Simulation summary

Ru (0001), bare, reaction HfCpCl3 → Hf(C5H5)Cl2* + Cl* (HfCpCl3 = trichloro(cyclopentadienyl)hafnium) at a full inhibitor layer of acetylacetone (enol) (bound by Hacac → C5H7O2* + ½ H2; 2.5 per nm²), 1.57 nm² cell, gas at 10 Pa
functional: transition-state theory on r2SCAN+rVV10
remark: not checked against measurements; from a constrained structure, not a true saddle; the inhibitors move aside, over an unknown barrier; the top may be a constrained point on the way into the layer; with estimated vibrations
decadic logarithm of the rate coefficient in s⁻¹ for reaction out of the adsorbed state at 250 °C: 1.1

amorphous HfO$_{2}$ with 6.7 OH/nm², reaction O-H* + Hf(NMe2)4 → O-Hf(NMe2)3* + HNMe2 (Hf(NMe2)4 = tetrakis(dimethylamido)hafnium) at a full inhibitor layer of imidazole (bound by imidazole + OH* → C3H3N2* + H2O; 3.3 per nm²), less one molecule per cell,, 1.19 nm² cell, gas at 10 Pa
functional: transition-state theory on rev-vdW-DF2//r2SCAN+rVV10
remark: not checked against measurements; from a constrained structure, not a true saddle; one patch of a glass that a learned potential made; with estimated vibrations
decadic logarithm of the rate coefficient in s⁻¹ for reaction out of the adsorbed state at 250 °C: 8.4

Rh (111), bare, reaction MoO2Cl2 → MoO2Cl* + Cl* at a full inhibitor layer of butanethiol (bound by BuSH → C4H9S* + ½ H2; 7.0 per nm²), less one molecule per cell,, 0.99 nm² cell, gas at 10 Pa
functional: transition-state theory on rev-vdW-DF2//r2SCAN+rVV10
remark: not checked against measurements; its electronic state is in doubt; r2SCAN+rVV10's magnetism here may be an artefact; the reference layer relaxed to a lower form; with estimated vibrations
decadic logarithm of the rate coefficient in s⁻¹ for reaction out of the adsorbed state at 400 °C: -1.5

bare TiN(100) surface, reaction Mo(CO)6 → Mo(CO)5* + CO* at a full inhibitor layer of 1,2,4-triazole (bound by triazole → C2H2N3* + ½ H2; 5.6 per nm²), less one molecule per cell,, 1.78 nm² cell, gas at 10 Pa
functional: transition-state theory on optB88-vdW//r2SCAN+rVV10
remark: not checked against measurements; from a constrained structure, not a true saddle; its electronic state is in doubt; with estimated vibrations
decadic logarithm of the rate coefficient in s⁻¹ for reaction out of the adsorbed state at 250 °C: -30.9

amorphous Si$_{3}$N$_{4}$, surface groups: 4.3 NH$_{2}$/nm² + 4.3 NH/nm², reaction N-H* + Hf(NMe2)4 → N-Hf(NMe2)3* + HNMe2 (Hf(NMe2)4 = tetrakis(dimethylamido)hafnium) at a full inhibitor layer of octylphosphonic acid (bound by OctPO3H2 + NH2* → PC8H18O3* + NH3; 4.3 per nm²), 1.16 nm² cell, gas at 10 Pa
functional: transition-state theory on rev-vdW-DF2//r2SCAN+rVV10
remark: not checked against measurements; from a constrained structure, not a true saddle; its edge-sharing tetrahedra may be unusually reactive; one patch of a glass that a learned potential made; other bonds change too; the slab has a lower form; with estimated vibrations
decadic logarithm of the rate coefficient in s⁻¹ for reaction out of the adsorbed state at 250 °C: -113.4

amorphous Al2O3 with 7.2 OH per nm², reaction Mo(CO)6 → Mo(CO)5* + CO at a full inhibitor layer of octylphosphonic acid (bound by OctPO3H2 → OctPO3H2*; 4.5 per nm²), less one molecule per cell,, 1.11 nm² cell, gas at 10 Pa
functional: transition-state theory on HSE06-D3(BJ)//r2SCAN+rVV10
remark: not checked against measurements; a higher saddle may lie on the way; an unconfirmed saddle; one patch of a glass that a learned potential made; the reference layer relaxed to a lower form; the slab has a lower form; with estimated vibrations
decadic logarithm of the rate coefficient in s⁻¹ for reaction out of the adsorbed state at 250 °C: -12.6

hydroxylated hexagonal La2O3(0001), with 10.0 OH per nm², reaction O-H* + Ru(EtCp)2 → O-Ru(EtCp)* + EtCpH (Ru(EtCp)2 = bis(ethylcyclopentadienyl)ruthenium) at a full inhibitor layer of butanethiol (bound by BuSH + OH* → C4H9S* + H2O; 5.8 per nm²), less one molecule per cell,, 1.20 nm² cell, gas at 10 Pa
functional: transition-state theory on optB88-vdW//r2SCAN+rVV10
remark: not checked against measurements; from a constrained structure, not a true saddle; the slab has a lower form; the surface has many forms, and lower ones may exist; with estimated vibrations
decadic logarithm of the rate coefficient in s⁻¹ for reaction out of the adsorbed state at 250 °C: -55.2

bare cubic TaN(100), distorted, reaction Mo(cht)(CO)3 → MoC10H8O3* (in which its C bonds to the surface's N; Mo(cht)(CO)3 = tricarbonyl(cycloheptatriene)molybdenum), 1.54 nm² cell, gas at 10 Pa
functional: transition-state theory on optB88-vdW//r2SCAN+rVV10
remark: r2SCAN+rVV10 missed its lab check on sticking probabilities; a structure isn't fully relaxed; its electronic state is in doubt; the adsorbed molecule has a nearly broken bond; the ideal slab's distortion is peculiar to this cell; with estimated vibrations
decadic logarithm of the rate coefficient in s⁻¹ for reaction out of the adsorbed state at 250 °C: -2.9

Cu (111), bare, reaction Ru(PhEt)(Et-chd) → Ru(PhEt)* + Et-chd* (Ru(PhEt)(Et-chd) = (1-ethyl-1,4-cyclohexadiene)(ethylbenzene)ruthenium) at a full inhibitor layer of acetic acid (bound by AcOH → C2H3O2* + ½ H2; 6.7 per nm²), 1.48 nm² cell, gas at 10 Pa
functional: transition-state theory on rev-vdW-DF2//r2SCAN+rVV10
remark: not checked against measurements; a surface atom is drawn up, over an unknown barrier; from a constrained structure, not a true saddle; with estimated vibrations
decadic logarithm of the rate coefficient in s⁻¹ for reaction out of the adsorbed state at 250 °C: -10.1

amorphous SiO2 with 4.1 F per nm², reaction F* + Hf(MeCp)2Me(OMe) → OMe* + Hf(MeCp)2MeF (Hf(MeCp)2Me(OMe) = methoxo(methyl)bis(methylcyclopentadienyl)hafnium), 1.45 nm² cell, gas at 10 Pa
functional: transition-state theory on rev-vdW-DF2//r2SCAN+rVV10
remark: this method missed its lab check on sticking probabilities; a higher saddle may lie on the way; an unconfirmed saddle; from a constrained structure, not a true saddle; one patch of a glass that a learned potential made; the adsorbed molecule has a nearly broken bond; the slab has a lower form
decadic logarithm of the rate coefficient in s⁻¹ for reaction out of the adsorbed state at 250 °C: 6.3

W (110), bare, reaction Ta(NMe2)5 → Ta(NMe2)4* + NMe2* (Ta(NMe2)5 = pentakis(dimethylamido)tantalum) at a full inhibitor layer of aniline (bound by aniline → C6H6N* + ½ H2; 2.7 per nm²), less one molecule per cell,, 1.48 nm² cell, gas at 10 Pa
functional: transition-state theory on rev-vdW-DF2//r2SCAN+rVV10
remark: not checked against measurements; with estimated vibrations
decadic logarithm of the rate coefficient in s⁻¹ for reaction out of the adsorbed state at 250 °C: -7.8

hydroxylated m-ZrO$_{2}$(-111) with 4.5 bridging OH/nm², reaction Ru(acac)3 → Ru(acac)2* + acac* (Ru(acac)3 = tris(acetylacetonato)ruthenium), 1.33 nm² cell, gas at 10 Pa
functional: transition-state theory on HSE06-D3(BJ)//r2SCAN+rVV10
remark: r2SCAN+rVV10 missed its lab check on sticking probabilities; a lower, reacted state exists; with estimated vibrations
decadic logarithm of the rate coefficient in s⁻¹ for reaction out of the adsorbed state at 250 °C: 2.3